the reaction SiCl3OCH(CH3)2* → SiCl2OCH(CH3)2* + Cl* on Si/Ti-terminated C54-TiSi2(131) (axes a < b < c) by harmonic transition-state theory on rev-vdW-DF2 (remark: this method missed its lab check on barriers) → log10 k_fwd (s⁻¹) at 200 °C 11.6, log10 k_fwd (s⁻¹) at 300 °C 11.8, log10 k_fwd (s⁻¹) at 400 °C 11.9, log10 of the reverse rate constant in s⁻¹ at 300 °C, per site at unit coverages -9.8, log10 of the probability of reaction per surface impingement from the gas at 300 °C 0.0
zinc-blende Ge0.5Si0.5 in F-43m, cubic, point defect Fe_{i} by DD-RSH-CAM (remark: a lower state may be missing; a less sure level; may be too deep; less sure for a partly filled d or f shell; this method missed its lab check) → ε(+/0) − Ev 0.95 eV, Ec − ε(+/0) 0.06 eV
pristine NiSi(010) in the Pnma setting with b as the smallest lattice parameter, surface Ni atom (bonded to 5 Si, and to Cl of the adsorbate; level with the adsorbate-free surface's top heavy atom) beside intact adsorbed MoCl5, adsorbed at an areal density of 0.89/nm² by r2SCAN ΔSCF on r2SCAN+rVV10 geometries (remark: its lab check passed, but had no case like this; the thin slab distorts; the surface is metastable, as it has a lower form; partly dissociated, with a bond stretched by over 18%; at best metastable, as a reacted form is lower) → binding energy offset of the nickel 2p3/2 photoemission peak from the substrate's own peak -1.13 eV, initial-state component of the Ni 2p3/2 binding energy shift with respect to the substrate line -0.94 eV, final-state (screening) contribution to the Ni 2p3/2 binding energy shift from the substrate line -0.19 eV
hydroxylated α-cristobalite SiO2(101) (single silanols, 4.9 OH/nm²), N atom (in C8H23HfN4; bonded to N, 2 C and Hf) of the adsorbed product of the step O-Hf(NEtMe)3* + Me2NNH2 → O-Hf(NEtMe)2(NHNMe2)* + HNEtMe (earlier: Hf(NEtMe)4 binds at O-H and loses NEtMe as HNEtMe), adsorbed at an areal density of 0.61/nm² by PBEsol ΔSCF on r2SCAN+rVV10 geometries (remark: its lab check passed, but had no case like this; the product may have lower forms) → N 1s core-level binding energy (CLBE, from the surface's pre-adsorption vacuum level, aligned to one measured peak) 405.94 eV
ordered Hf0.5Zr0.5O2 in Pc, monoclinic, Vac_{Hf}-Vac_{O} pair, polar orthorhombic phase, Hf and Zr in alternate (001) planes, charge -3, spin 1/2, on the O site with 2 Hf and 1 Zr at a mean 2.11 Å, about C1 symmetry, nucleus: Zr with 7 O at 2.04 to 2.28 Å, 3.55 Å from the atom with the most spin by PBEsol on HSE06 geometries (remark: hardly checked against measurements for such a metal; much of the isotropic part may be the PAW potential's error; the isotropic part is numerically unsure by about 3 MHz; the orbital term is left out, and may be large; the isotropic part lacks core polarization) → a_iso(⁹¹Zr) -16.5 MHz
antipolar orthorhombic (Pbca) HfO2 with Ce on 12.5% of the cation sites, with the dopants clustered on neighbouring sites, Hf28Ce4O64 cell at its equilibrium lattice parameters by DFT (r2SCAN) (remark: not checked against measurements) → relative energy with respect to the ferroelectric Pca2_1 phase -10.0 meV per formula unit
amorphous Al2O3 with 7.2 OH/nm², reaction O-H* + Mo(cht)(CO)3 → O-Mo(CO)3(cht·H)* (Mo(cht)(CO)3 = tricarbonyl(cycloheptatriene)molybdenum), 1.11 nm² of surface per supercell by optB88-vdW//r2SCAN+rVV10 (remark: r2SCAN+rVV10 missed its lab check on barriers; a lower path may exist; one patch of a glass that a learned potential made; the slab has a lower form) → barrier height measured from the adsorbed state 1.42 eV, TS energy relative to separated reactants 0.15 eV
a-Si3N4 slab terminated by NH2 (4.3 nm⁻²) and NH (4.3 nm⁻²), reaction N-H* + Ru(EtCp)2 → N-Ru(EtCp)* + EtCpH (Ru(EtCp)2 = bis(ethylcyclopentadienyl)ruthenium) at a full inhibitor layer of hexafluoroacetylacetone (enol) (bound by Hhfac + NH2* → C5HO2F6* + NH3; 1.7 per nm²), less one molecule per cell,, 1.16 nm² of surface per supercell by r2SCAN+rVV10 (remark: one patch of a glass that a learned potential made; the slab has a lower form) → dTS(H–C), reacting atoms 1.31 Å, dTS(Ru–N), reacting atoms 2.16 Å, dTS(N–H), reacting atoms 1.40 Å, reacting Ru-C distance at the transition state, shortest of 5 2.19 Å, longest of 5 reacting Ru–C distances in the TS geometry 2.99 Å